Relaxed structures from a DFT study of H2 adsorbed on Al-terminated RuAl(100) precovered with 7.4 CH3 per nm²

They can include metastable forms and reference structures, such as a clean host or a free molecule. Learned potentials proposed many of the starting structures, and made any amorphous part.

A slab (Al48C8H26Ru36), relaxed in rev-vdW-DF2 with the first 48 atoms held:
118
Lattice="10.7907 0 0 -4.1503 9.9606 0 0 0 27.5" pbc="T T F"
Al 0 0 6
Al 4.15 0.83 6
Al 8.3 1.66 6
Al 1.66 2.49 6
Al 5.81 3.32 6
Al -0.83 4.15 6
Al 3.32 4.98 6
Al 7.471 5.81 6
Al 0.83 6.64 6
Al 4.98 7.471 6
Al -1.66 8.3 6
Al 2.49 9.131 6
Ru 2.075 0.415 7.496
Ru 6.225 1.245 7.496
Ru -0.415 2.075 7.496
Ru 3.735 2.905 7.496
Ru 7.886 3.735 7.496
Ru 1.245 4.565 7.496
Ru 5.395 5.395 7.496
Ru -1.245 6.225 7.496
Ru 2.905 7.056 7.496
Ru 7.055 7.886 7.496
Ru 0.415 8.716 7.496
Ru 4.565 9.546 7.496
Al 0 0 8.993
Al 4.15 0.83 8.993
Al 8.3 1.66 8.993
Al 1.66 2.49 8.993
Al 5.81 3.32 8.993
Al -0.83 4.15 8.993
Al 3.32 4.98 8.993
Al 7.471 5.81 8.993
Al 0.83 6.64 8.993
Al 4.98 7.471 8.993
Al -1.66 8.3 8.993
Al 2.49 9.131 8.993
Ru 2.075 0.415 10.489
Ru 6.225 1.245 10.489
Ru -0.415 2.075 10.489
Ru 3.735 2.905 10.489
Ru 7.886 3.735 10.489
Ru 1.245 4.565 10.489
Ru 5.395 5.395 10.489
Ru -1.245 6.225 10.489
Ru 2.905 7.056 10.489
Ru 7.055 7.886 10.489
Ru 0.415 8.716 10.489
Ru 4.565 9.546 10.489
Al 4.17 0.819 11.988
Al 8.296 1.652 11.973
Al 1.642 2.499 11.983
Al 5.786 3.331 11.971
Al -0.81 4.181 11.973
Al 3.344 4.971 11.995
Al 7.485 5.797 11.983
Al 0.834 6.646 12.01
Al 4.963 7.484 11.99
Al -1.678 8.319 11.994
Al 2.472 9.101 11.987
Al -4.132 9.943 11.972
Ru 2.131 0.457 13.523
Ru 6.24 1.241 13.492
Ru -0.433 2.074 13.471
Ru 3.67 2.864 13.519
Ru 7.89 3.719 13.469
Ru 1.313 4.584 13.536
Ru 5.412 5.463 13.526
Ru -1.254 6.297 13.538
Ru 7.046 7.81 13.519
Ru 4.557 9.558 13.496
Ru 2.917 6.995 13.556
Ru 0.355 8.702 13.551
Al 5.782 3.337 14.7
Al -0.808 4.186 14.703
Al -4.124 9.94 14.701
Al 2.469 9.099 14.759
Al 4.219 0.834 15.084
Al 8.299 1.667 15.052
Al 1.574 2.491 15.08
Al 3.399 4.926 15.097
Al 7.508 5.73 15.082
Al 0.831 6.642 15.097
Al 4.963 7.532 15.085
Al -1.737 8.357 15.097
H 2.813 8.911 16.918
H 2.232 9.408 16.928
C 8.324 1.762 17.047
C 1.162 2.474 17.042
C 7.647 5.348 17.044
C -2.14 8.611 17.042
C 4.459 0.909 17.075
C 3.726 4.625 17.05
C 0.84 6.665 17.095
C 4.995 7.769 17.078
H 4.157 3.62 17.201
H -3.212 8.432 17.218
H 0.611 1.562 17.328
H 0.51 3.329 17.3
H 8.573 4.785 17.259
H 5.376 1.454 17.353
H 9.126 2.429 17.399
H 6.814 4.712 17.393
H 5.245 8.807 17.357
H -1.929 9.643 17.357
H 8.494 0.786 17.529
H 7.383 2.163 17.458
H 4.442 5.348 17.462
H 0.204 5.867 17.518
H 1.85 6.522 17.504
H 5.756 7.124 17.54
H 0.456 7.617 17.491
H 0.358 9.875 17.544
H 3.623 1.428 17.563
H 4.045 7.515 17.573
H 2.037 2.549 17.7
H 2.816 4.667 17.665
H 7.67 6.24 17.684
H -1.592 7.937 17.716

A slab (Al48C8H26Ru36), relaxed in rev-vdW-DF2 with the first 48 atoms held:
118
Lattice="10.7907 0 0 -4.1503 9.9606 0 0 0 27.5" pbc="T T F"
Al 0 0 6
Al 4.15 0.83 6
Al 8.3 1.66 6
Al 1.66 2.49 6
Al 5.81 3.32 6
Al -0.83 4.15 6
Al 3.32 4.98 6
Al 7.471 5.81 6
Al 0.83 6.64 6
Al 4.98 7.471 6
Al -1.66 8.3 6
Al 2.49 9.131 6
Ru 2.075 0.415 7.496
Ru 6.225 1.245 7.496
Ru -0.415 2.075 7.496
Ru 3.735 2.905 7.496
Ru 7.886 3.735 7.496
Ru 1.245 4.565 7.496
Ru 5.395 5.395 7.496
Ru -1.245 6.225 7.496
Ru 2.905 7.056 7.496
Ru 7.055 7.886 7.496
Ru 0.415 8.716 7.496
Ru 4.565 9.546 7.496
Al 0 0 8.993
Al 4.15 0.83 8.993
Al 8.3 1.66 8.993
Al 1.66 2.49 8.993
Al 5.81 3.32 8.993
Al -0.83 4.15 8.993
Al 3.32 4.98 8.993
Al 7.471 5.81 8.993
Al 0.83 6.64 8.993
Al 4.98 7.471 8.993
Al -1.66 8.3 8.993
Al 2.49 9.131 8.993
Ru 2.075 0.415 10.489
Ru 6.225 1.245 10.489
Ru -0.415 2.075 10.489
Ru 3.735 2.905 10.489
Ru 7.886 3.735 10.489
Ru 1.245 4.565 10.489
Ru 5.395 5.395 10.489
Ru -1.245 6.225 10.489
Ru 2.905 7.056 10.489
Ru 7.055 7.886 10.489
Ru 0.415 8.716 10.489
Ru 4.565 9.546 10.489
Al 10.774 0.006 11.984
Al 4.126 0.844 11.972
Al 8.32 1.69 11.975
Al 1.681 2.479 11.993
Al 5.822 3.307 11.984
Al -0.829 4.152 12.012
Al 3.308 4.995 11.989
Al 7.452 5.826 11.993
Al 0.81 6.61 11.98
Al 5.002 7.453 11.972
Al -1.642 8.295 11.989
Al 2.489 9.128 11.97
Ru 2.008 0.383 13.529
Ru 6.23 1.228 13.475
Ru -0.349 2.087 13.538
Ru 3.748 2.978 13.523
Ru 7.871 3.8 13.538
Ru 1.257 4.5 13.548
Ru 5.392 5.321 13.529
Ru -1.31 6.211 13.548
Ru 2.899 7.071 13.483
Ru 7.118 7.925 13.523
Ru 0.432 8.716 13.483
Ru 4.547 9.543 13.475
Al 4.118 0.85 14.699
Al 8.322 1.692 14.712
Al 0.808 6.607 14.725
Al 5.011 7.449 14.699
Al 1.739 2.447 15.104
Al 5.831 3.24 15.087
Al -0.835 4.143 15.096
Al 3.306 5.054 15.088
Al 7.401 5.867 15.105
Al -1.587 8.316 15.088
Al 2.493 9.133 15.058
Al 6.558 9.949 15.087
C 5.905 2.837 17.048
C 6.156 9.863 17.047
C 2.047 2.288 17.073
C -0.897 4.05 17.088
C 3.294 5.406 17.056
C 7.136 6.092 17.073
C -1.256 8.442 17.056
C 2.511 9.156 17.052
H 5.484 1.839 17.255
H 3.123 2.146 17.279
H 4.039 6.175 17.324
H 6.587 7.028 17.279
H 5.395 9.091 17.254
H -0.827 9.424 17.322
H 7.223 0.055 17.45
H 9.883 0.856 17.41
H 6.948 2.813 17.412
H 2.311 5.786 17.387
H -0.532 7.677 17.389
H 1.517 1.429 17.506
H -0.458 3.112 17.458
H 8.859 4.102 17.458
H 6.553 5.27 17.509
H 2.974 8.246 17.466
H 1.493 9.213 17.47
H 1.737 3.186 17.625
H -0.342 4.876 17.566
H 8.085 6.157 17.623
H 5.362 3.556 17.677
H 3.514 4.519 17.666
H -2.16 8.312 17.666
H -3.763 9.637 17.678
H 1.088 6.911 19.608
H 0.582 6.374 19.752

A slab (Al48C8H26Ru36), relaxed in rev-vdW-DF2 with the first 48 atoms held:
118
Lattice="10.7907 0 0 -4.1503 9.9606 0 0 0 27.5" pbc="T T F"
Al 0 0 6
Al 4.15 0.83 6
Al 8.3 1.66 6
Al 1.66 2.49 6
Al 5.81 3.32 6
Al -0.83 4.15 6
Al 3.32 4.98 6
Al 7.471 5.81 6
Al 0.83 6.64 6
Al 4.98 7.471 6
Al -1.66 8.3 6
Al 2.49 9.131 6
Ru 2.075 0.415 7.496
Ru 6.225 1.245 7.496
Ru -0.415 2.075 7.496
Ru 3.735 2.905 7.496
Ru 7.886 3.735 7.496
Ru 1.245 4.565 7.496
Ru 5.395 5.395 7.496
Ru -1.245 6.225 7.496
Ru 2.905 7.056 7.496
Ru 7.055 7.886 7.496
Ru 0.415 8.716 7.496
Ru 4.565 9.546 7.496
Al 0 0 8.993
Al 4.15 0.83 8.993
Al 8.3 1.66 8.993
Al 1.66 2.49 8.993
Al 5.81 3.32 8.993
Al -0.83 4.15 8.993
Al 3.32 4.98 8.993
Al 7.471 5.81 8.993
Al 0.83 6.64 8.993
Al 4.98 7.471 8.993
Al -1.66 8.3 8.993
Al 2.49 9.131 8.993
Ru 2.075 0.415 10.489
Ru 6.225 1.245 10.489
Ru -0.415 2.075 10.489
Ru 3.735 2.905 10.489
Ru 7.886 3.735 10.489
Ru 1.245 4.565 10.489
Ru 5.395 5.395 10.489
Ru -1.245 6.225 10.489
Ru 2.905 7.056 10.489
Ru 7.055 7.886 10.489
Ru 0.415 8.716 10.489
Ru 4.565 9.546 10.489
Al 10.774 0.006 11.984
Al 4.125 0.844 11.972
Al 8.32 1.69 11.975
Al 1.681 2.479 11.993
Al 5.822 3.307 11.984
Al -0.829 4.152 12.012
Al 3.308 4.995 11.989
Al 7.452 5.826 11.993
Al 0.81 6.61 11.98
Al 5.002 7.453 11.972
Al -1.642 8.295 11.989
Al 2.489 9.128 11.97
Ru 2.008 0.383 13.529
Ru 6.23 1.228 13.475
Ru -0.349 2.086 13.537
Ru 3.748 2.979 13.523
Ru 7.87 3.8 13.537
Ru 1.257 4.5 13.548
Ru 5.391 5.321 13.529
Ru -1.31 6.211 13.548
Ru 2.899 7.071 13.483
Ru 7.119 7.925 13.523
Ru 0.432 8.716 13.483
Ru 4.547 9.543 13.474
Al 4.118 0.85 14.699
Al 8.322 1.692 14.712
Al 0.807 6.607 14.724
Al 5.011 7.449 14.699
Al 1.739 2.447 15.105
Al 5.831 3.24 15.087
Al -0.835 4.143 15.096
Al 3.306 5.054 15.088
Al 7.4 5.867 15.104
Al -1.586 8.316 15.088
Al 2.493 9.134 15.058
Al 6.558 9.949 15.087
C 5.901 2.839 17.048
C 6.161 9.859 17.048
C 2.047 2.288 17.073
C -0.902 4.043 17.087
C 3.288 5.408 17.057
C 7.133 6.091 17.073
C -1.252 8.436 17.057
C 2.513 9.162 17.051
H 5.483 1.839 17.255
H 3.123 2.152 17.28
H 4.035 6.175 17.328
H 6.594 7.032 17.279
H 5.399 9.088 17.255
H -0.833 9.422 17.327
H 7.231 0.061 17.445
H 9.892 0.852 17.416
H 6.942 2.819 17.416
H 2.304 5.794 17.381
H -0.517 7.678 17.381
H 1.521 1.426 17.505
H -0.463 3.103 17.453
H 8.853 4.09 17.453
H 6.54 5.274 17.505
H 2.973 8.252 17.47
H 1.497 9.226 17.472
H 1.73 3.183 17.626
H -0.349 4.866 17.573
H 8.081 6.144 17.625
H 5.352 3.556 17.674
H 3.501 4.522 17.669
H -2.152 8.291 17.668
H -3.756 9.628 17.674
H 1.114 6.428 19.692
H 0.413 6.696 19.717

A slab (Al48C8H26Ru36), relaxed in rev-vdW-DF2 with the first 48 atoms held:
118
Lattice="10.7907 0 0 -4.1503 9.9606 0 0 0 27.5" pbc="T T F"
Al 0 0 6
Al 4.15 0.83 6
Al 8.3 1.66 6
Al 1.66 2.49 6
Al 5.81 3.32 6
Al -0.83 4.15 6
Al 3.32 4.98 6
Al 7.471 5.81 6
Al 0.83 6.64 6
Al 4.98 7.471 6
Al -1.66 8.3 6
Al 2.49 9.131 6
Ru 2.075 0.415 7.496
Ru 6.225 1.245 7.496
Ru -0.415 2.075 7.496
Ru 3.735 2.905 7.496
Ru 7.886 3.735 7.496
Ru 1.245 4.565 7.496
Ru 5.395 5.395 7.496
Ru -1.245 6.225 7.496
Ru 2.905 7.056 7.496
Ru 7.055 7.886 7.496
Ru 0.415 8.716 7.496
Ru 4.565 9.546 7.496
Al 0 0 8.993
Al 4.15 0.83 8.993
Al 8.3 1.66 8.993
Al 1.66 2.49 8.993
Al 5.81 3.32 8.993
Al -0.83 4.15 8.993
Al 3.32 4.98 8.993
Al 7.471 5.81 8.993
Al 0.83 6.64 8.993
Al 4.98 7.471 8.993
Al -1.66 8.3 8.993
Al 2.49 9.131 8.993
Ru 2.075 0.415 10.489
Ru 6.225 1.245 10.489
Ru -0.415 2.075 10.489
Ru 3.735 2.905 10.489
Ru 7.886 3.735 10.489
Ru 1.245 4.565 10.489
Ru 5.395 5.395 10.489
Ru -1.245 6.225 10.489
Ru 2.905 7.056 10.489
Ru 7.055 7.886 10.489
Ru 0.415 8.716 10.489
Ru 4.565 9.546 10.489
Al 4.149 0.828 11.97
Al 8.284 1.666 11.984
Al 1.635 2.504 11.972
Al 5.83 3.349 11.975
Al -0.809 4.139 11.993
Al 3.332 4.967 11.984
Al 7.471 5.812 12.012
Al 0.818 6.655 11.989
Al 4.962 7.486 11.993
Al -1.68 8.27 11.98
Al 2.512 9.113 11.972
Al -4.132 9.955 11.989
Ru 2.091 0.415 13.483
Ru 6.208 1.243 13.475
Ru -0.482 2.043 13.529
Ru 3.74 2.888 13.474
Ru 7.951 3.746 13.537
Ru 1.257 4.638 13.523
Ru 5.38 5.46 13.537
Ru -1.234 6.16 13.548
Ru 2.901 6.981 13.529
Ru 6.991 7.871 13.548
Ru 0.409 8.731 13.483
Ru 4.628 9.585 13.523
Al 1.628 2.51 14.699
Al 5.832 3.352 14.712
Al -1.683 8.267 14.724
Al 2.521 9.109 14.699
Al 0.073 0.015 15.088
Al 4.152 0.833 15.058
Al 8.218 1.648 15.087
Al -0.751 4.107 15.104
Al 3.341 4.9 15.087
Al 7.465 5.803 15.096
Al 0.815 6.714 15.088
Al 4.91 7.526 15.105
C 7.821 1.558 17.048
C 3.412 4.498 17.047
C 0.406 0.134 17.056
C 4.169 0.862 17.051
C -0.443 3.947 17.073
C 7.399 5.703 17.087
C 0.798 7.067 17.056
C 4.644 7.75 17.073
H 7.059 0.787 17.255
H 0.828 1.118 17.327
H 2.992 3.499 17.255
H 0.633 3.81 17.279
H 1.544 7.835 17.327
H 4.105 8.691 17.279
H 4.744 1.716 17.445
H 7.401 2.512 17.415
H 4.453 4.476 17.415
H -0.186 7.451 17.381
H -3.011 9.334 17.38
H 3.152 0.936 17.469
H -0.969 3.086 17.505
H 7.841 4.766 17.454
H 6.363 5.747 17.453
H 4.05 6.933 17.505
H 0.468 9.909 17.472
H -0.758 4.843 17.625
H 7.947 6.529 17.573
H 5.592 7.801 17.626
H 8.694 1.329 17.675
H 2.865 5.216 17.675
H 1.014 6.181 17.667
H 6.146 9.951 17.668
H -1.457 7.996 19.69
H -1.999 8.516 19.674

A slab (Al48C8H26Ru36), relaxed in rev-vdW-DF2 with the first 48 atoms held:
118
Lattice="10.7907 0 0 -4.1503 9.9606 0 0 0 27.5" pbc="T T F"
Al 0 0 6
Al 4.15 0.83 6
Al 8.3 1.66 6
Al 1.66 2.49 6
Al 5.81 3.32 6
Al -0.83 4.15 6
Al 3.32 4.98 6
Al 7.471 5.81 6
Al 0.83 6.64 6
Al 4.98 7.471 6
Al -1.66 8.3 6
Al 2.49 9.131 6
Ru 2.075 0.415 7.496
Ru 6.225 1.245 7.496
Ru -0.415 2.075 7.496
Ru 3.735 2.905 7.496
Ru 7.886 3.735 7.496
Ru 1.245 4.565 7.496
Ru 5.395 5.395 7.496
Ru -1.245 6.225 7.496
Ru 2.905 7.056 7.496
Ru 7.055 7.886 7.496
Ru 0.415 8.716 7.496
Ru 4.565 9.546 7.496
Al 0 0 8.993
Al 4.15 0.83 8.993
Al 8.3 1.66 8.993
Al 1.66 2.49 8.993
Al 5.81 3.32 8.993
Al -0.83 4.15 8.993
Al 3.32 4.98 8.993
Al 7.471 5.81 8.993
Al 0.83 6.64 8.993
Al 4.98 7.471 8.993
Al -1.66 8.3 8.993
Al 2.49 9.131 8.993
Ru 2.075 0.415 10.489
Ru 6.225 1.245 10.489
Ru -0.415 2.075 10.489
Ru 3.735 2.905 10.489
Ru 7.886 3.735 10.489
Ru 1.245 4.565 10.489
Ru 5.395 5.395 10.489
Ru -1.245 6.225 10.489
Ru 2.905 7.056 10.489
Ru 7.055 7.886 10.489
Ru 0.415 8.716 10.489
Ru 4.565 9.546 10.489
Al 4.149 0.828 11.97
Al 8.284 1.666 11.984
Al 1.635 2.504 11.972
Al 5.83 3.35 11.975
Al -0.809 4.139 11.993
Al 3.332 4.967 11.984
Al 7.471 5.812 12.012
Al 0.818 6.655 11.989
Al 4.962 7.486 11.993
Al -1.68 8.27 11.98
Al 2.512 9.113 11.972
Al -4.132 9.955 11.989
Ru 2.092 0.415 13.483
Ru 6.208 1.243 13.475
Ru -0.483 2.043 13.529
Ru 3.74 2.888 13.474
Ru 7.951 3.746 13.538
Ru 1.257 4.638 13.523
Ru 5.38 5.46 13.538
Ru -1.233 6.16 13.548
Ru 2.901 6.981 13.529
Ru 6.991 7.871 13.548
Ru 0.409 8.731 13.483
Ru 4.628 9.585 13.523
Al 1.628 2.51 14.699
Al 5.832 3.352 14.712
Al -1.682 8.267 14.724
Al 2.521 9.109 14.699
Al 0.074 0.015 15.088
Al 4.152 0.833 15.058
Al 8.218 1.648 15.087
Al -0.751 4.107 15.105
Al 3.341 4.9 15.087
Al 7.466 5.803 15.096
Al 0.816 6.714 15.088
Al 4.91 7.527 15.105
C 7.82 1.559 17.048
C 3.411 4.498 17.048
C 0.406 0.134 17.057
C 4.171 0.862 17.051
C -0.443 3.947 17.073
C 7.399 5.705 17.087
C 0.799 7.068 17.056
C 4.644 7.75 17.073
H 7.059 0.787 17.255
H 0.83 1.118 17.328
H 2.992 3.499 17.255
H 0.633 3.81 17.28
H 1.545 7.836 17.327
H 4.104 8.69 17.28
H 4.743 1.717 17.445
H 7.4 2.512 17.415
H 4.453 4.477 17.415
H -0.185 7.451 17.38
H -3.013 9.333 17.381
H 3.154 0.933 17.47
H -0.971 3.087 17.506
H 7.841 4.767 17.455
H 6.364 5.748 17.454
H 4.052 6.932 17.505
H 0.472 9.91 17.471
H -0.757 4.844 17.625
H 7.948 6.531 17.573
H 5.592 7.803 17.626
H 8.693 1.33 17.675
H 2.864 5.216 17.675
H 1.014 6.181 17.667
H 6.145 9.954 17.668
H -1.356 8.04 19.684
H -1.911 8.547 19.678

A slab (Al48C8H26Ru36), relaxed in rev-vdW-DF2 with the first 48 atoms held:
118
Lattice="10.7907 0 0 -4.1503 9.9606 0 0 0 27.5" pbc="T T F"
Al 0 0 6
Al 4.15 0.83 6
Al 8.3 1.66 6
Al 1.66 2.49 6
Al 5.81 3.32 6
Al -0.83 4.15 6
Al 3.32 4.98 6
Al 7.471 5.81 6
Al 0.83 6.64 6
Al 4.98 7.471 6
Al -1.66 8.3 6
Al 2.49 9.131 6
Ru 2.075 0.415 7.496
Ru 6.225 1.245 7.496
Ru -0.415 2.075 7.496
Ru 3.735 2.905 7.496
Ru 7.886 3.735 7.496
Ru 1.245 4.565 7.496
Ru 5.395 5.395 7.496
Ru -1.245 6.225 7.496
Ru 2.905 7.056 7.496
Ru 7.055 7.886 7.496
Ru 0.415 8.716 7.496
Ru 4.565 9.546 7.496
Al 0 0 8.993
Al 4.15 0.83 8.993
Al 8.3 1.66 8.993
Al 1.66 2.49 8.993
Al 5.81 3.32 8.993
Al -0.83 4.15 8.993
Al 3.32 4.98 8.993
Al 7.471 5.81 8.993
Al 0.83 6.64 8.993
Al 4.98 7.471 8.993
Al -1.66 8.3 8.993
Al 2.49 9.131 8.993
Ru 2.075 0.415 10.489
Ru 6.225 1.245 10.489
Ru -0.415 2.075 10.489
Ru 3.735 2.905 10.489
Ru 7.886 3.735 10.489
Ru 1.245 4.565 10.489
Ru 5.395 5.395 10.489
Ru -1.245 6.225 10.489
Ru 2.905 7.056 10.489
Ru 7.055 7.886 10.489
Ru 0.415 8.716 10.489
Ru 4.565 9.546 10.489
Al 4.149 0.828 11.97
Al 8.284 1.666 11.984
Al 1.635 2.504 11.972
Al 5.83 3.35 11.975
Al -0.809 4.139 11.993
Al 3.332 4.967 11.984
Al 7.471 5.812 12.012
Al 0.818 6.655 11.989
Al 4.962 7.486 11.993
Al -1.68 8.27 11.98
Al 2.512 9.113 11.972
Al -4.132 9.955 11.989
Ru 2.092 0.415 13.483
Ru 6.208 1.243 13.474
Ru -0.483 2.043 13.529
Ru 3.74 2.888 13.474
Ru 7.951 3.747 13.538
Ru 1.258 4.639 13.523
Ru 5.38 5.46 13.538
Ru -1.233 6.16 13.548
Ru 2.901 6.981 13.529
Ru 6.991 7.871 13.548
Ru 0.409 8.731 13.483
Ru 4.628 9.585 13.523
Al 1.628 2.51 14.699
Al 5.832 3.352 14.712
Al -1.683 8.267 14.724
Al 2.521 9.109 14.699
Al 0.074 0.015 15.088
Al 4.152 0.833 15.058
Al 8.218 1.648 15.087
Al -0.751 4.107 15.105
Al 3.341 4.9 15.087
Al 7.466 5.803 15.096
Al 0.816 6.714 15.088
Al 4.91 7.527 15.105
C 7.821 1.559 17.048
C 3.412 4.498 17.048
C 0.407 0.135 17.056
C 4.171 0.863 17.051
C -0.442 3.946 17.073
C 7.4 5.705 17.088
C 0.798 7.068 17.056
C 4.643 7.75 17.073
H 7.058 0.789 17.255
H 0.83 1.118 17.327
H 2.994 3.498 17.255
H 0.635 3.812 17.279
H 1.543 7.837 17.327
H 4.104 8.692 17.279
H 4.743 1.718 17.444
H 7.402 2.513 17.415
H 4.454 4.479 17.415
H -0.187 7.45 17.38
H -3.011 9.334 17.38
H 3.155 0.932 17.471
H -0.966 3.084 17.504
H 7.84 4.766 17.454
H 6.365 5.751 17.454
H 4.049 6.934 17.505
H 0.474 9.911 17.471
H -0.759 4.841 17.626
H 7.951 6.53 17.573
H 5.591 7.802 17.626
H 8.693 1.328 17.675
H 2.863 5.215 17.675
H 1.014 6.181 17.668
H 6.146 9.953 17.668
H -1.331 8.121 19.68
H -1.951 8.547 19.672
